Calculated properties

- amorphous InGaZnO4 with a low mass density of 4.75 g cm⁻³, In atom (bonded to 5 O; 2.75 Å from the defect) at an O vacancy (charge +2; the missing O was bonded to 3 In; nearest metals In at 2.3 Å, In at 2.5 Å, In at 2.7 Å, Ga at 3.2 Å and Ga at 3.6 Å): DFT (r2SCAN) (remark: such values missed their lab check, which had only other elements; a learned potential made the glass) quadrupole coupling constant C_Q of ¹¹⁵In 296 MHz, η (EFG) 0.34
- (101) face of alpha-cristobalite SiO2 carrying 4.9 hydroxyls per square nanometre as single silanols, surface O atom (bonded to H, and to S of the adsorbate; accepting an H bond from O, donating an H bond to O; 0.5 Å above the adsorbate-free surface's top heavy atom) beside reacted atomic S (turned into HOS (with OH from the slab, on Si)), coverage 0.61 per nm²: r2SCAN+rVV10 (remark: other products may be lower) bonded O–H distance 0.98 Å, oxygen–sulfur bond distance to the adsorbate 1.69 Å, H-bond distance as acceptor, measured to the H on the donor O 1.80 Å, hydrogen-bond distance from the donated H to the O acceptor 1.81 Å
- the reaction Al(CH3)3* → Al(CH3)2* + CH3* on Al/Ni-terminated NiAl(110) precovered with 3.2 CH2CHCH2 per nm², 0.94 nm² cell: harmonic transition-state theory on r2SCAN+rVV10//rev-vdW-DF2 (remark: the same calculation in rev-vdW-DF2 missed its lab check on clean surfaces' barriers; the saddle has no imaginary mode on a rigid slab; may be too fast, as any rise to the separated fragments isn't counted) log10(kf/s⁻¹) at 200 °C 8.5, log10(kf/s⁻¹) at 300 °C 8.9, log10(kf/s⁻¹) at 400 °C 9.3, log₁₀ of the reaction probability per gas-surface collision at 300 °C, without blocking by the layer -2.8
- one CO molecule on free-standing single-layer graphene with one O-substituted nanopore (six C atoms of one ring removed, 6 edge C → O): rev-vdW-DF2 on r2SCAN+rVV10 geometries (remark: r2SCAN+rVV10 missed its lab check on the few such cases measured; partly strain, at r2SCAN+rVV10's lattice constant) saddle-point energy for passage through the sheet, referenced to the gas phase 0.104 eV, activation energy for permeation from the physisorbed state 0.247 eV
- conversion of adsorbed NH3 and adsorbed oxygen into adsorbed NH2 and adsorbed OH on Cu(111): RPBE//rev-vdW-DF2 (remark: not checked against measurements) ΔE of reaction with adsorbates at infinite separation 0.13 eV
- a-In–Ga–Zn–O with cation ratio In:Ga:Zn = 5:1:3, In atom (bonded to 5 O at 2.04 to 2.38 Å), defect-free, quenched sample 2: r2SCAN with semicore states (remark: such values missed their lab check, which had only other elements; a learned potential made the glass) quadrupole coupling constant C_Q of ¹¹⁵In -411 MHz
- gallium mononitride, As substitutional on N (As_N), in its lowest form at each charge: DFT (r2SCAN) (remark: not checked against measurements) defect relaxation volume for q = 0 17.3 Å³, slope of the defect formation energy versus biaxial strain in the (001) plane (tensile positive) for charge state 0 -314 meV/%, ∂E_form/∂ε for [100] uniaxial loading with free lateral relaxation, tensile strain positive, charge 0 -106 meV/%
- amorphous organosilicate dielectric (SiCOH) averaging 0.67 methyl groups per silicon atom (simulated as Si27C18O45H54), reaction Si-CH3 + HBr → Si-Br + CH4 of one molecule with one Si-CH3 bond, at one 1.85 Å bond picked for a low transition state, with the attacked Si bonded to 3 O and 1 C, and the leaving C to 3 H and 1 Si at angles of 110°, 111° and 112° to the bond: r2SCAN+rVV10 (remark: barely checked against measurements; the glass is a bond-switching model; probably about 0.2 eV too low, to judge by coupled cluster on molecules) energy of the activated complex relative to the free gas and the bare glass 1.19 eV, activation energy Ea from the lowest-energy pre-reaction state at the bond 1.54 eV